Computed values

* CuO (space group I4/m, tetragonal), (1 0 0)-oriented surface, 6.8 Å thick layer: r²SCAN surface energy 0.58 J/m2
* MgYAgCu (space group F-43m): OFR2 density of states within about 0.4 eV of the Fermi level 0.650 states/eV per atom
* Bi4S5Se (space group C2/m), (010) surface, 6.1 Å film: GGA-PBEsol surface energy 0.38 J/m2
* InTaOBr<sub>4</sub> (space group P1, triclinic), neutral hydrogen at an interstitial site, 28-atom cell, chemical potentials of the pure elements: HSE (remark: doubtful: it includes the strain energy of another functional's geometry) defect formation energy 0.97 eV
* Hf<sub>4</sub>AlC<sub>2</sub>Sb (space group P-6m2, hexagonal), arsenic replacing antimony, substituted fraction x = 1/4: GGA-PBEsol substitution energy -0.57 eV
* YAgCuIn (space group F-43m): r²SCAN density of states within about 0.2 eV of the Fermi level 0.328 states/eV per atom, mean Fermi velocity 7.407 10⁵ m/s
* W<sub>2</sub>SnS<sub>4</sub>Se<sub>2</sub> (space group P1, triclinic), arsenic replacing sulfur (site 4 of 4), substituted fraction x = 1/16: rev-vdW-DF2 theoretical widest gap near the Fermi level 0.224 eV, theoretical gap between filled and empty levels 0.000 eV
* Pd2Al (space group I4/mmm), (110) surface, 14.5 Å film: HISS (remark: doubtful: it includes the strain energy of another functional's geometry) surface energy 1.50 J/m2
* Ba<sub>2</sub>TbSbO<sub>6</sub> (space group Fm-3m, cubic): HSEsol net moment 0.60 μB/atom
* TiNbWAl (space group F-43m, cubic), neutral antisite titanium on the tungsten sublattice, 32-atom cell, chemical potentials of the pure elements: GGA-PBEsol defect formation energy 0.42 eV
* CaYPd4Al2 (space group P-6m2), Ta substituting for Y, 1 in 4: OFR2 substitution energy 2.36 eV
* In<sub>2</sub>Ga<sub>3</sub>PAs<sub>4</sub> (space group Imm2, orthorhombic), (0 1 0)-oriented surface, 10.2 Å thick layer: r²SCAN ionization energy 5.20 eV
* BaAl2Se2Te2 (space group Cccm), neutral Al vacancy, 28-atom cell, from the pure elements: BLYP (remark: doubtful: it includes the strain energy of another functional's geometry) defect formation energy 3.56 eV
* K<sub>2</sub>CdGeSe<sub>3</sub>S (space group Cm, monoclinic): PBEsol+D3(BJ) mean electron mass 0.51 m_e
* LaPd<sub>2</sub>Al<sub>3</sub> (space group P6/mmm, hexagonal), lithium replacing palladium, substituted fraction x = 1/12: r²SCAN density of states within about 0.4 eV of the Fermi level 0.435 states/eV per atom
* CdZn<sub>7</sub>S<sub>6</sub>Te<sub>2</sub> (space group P3m1, trigonal): HSE theoretical widest gap near the Fermi level 1.148 eV, theoretical gap between filled and empty levels 1.148 eV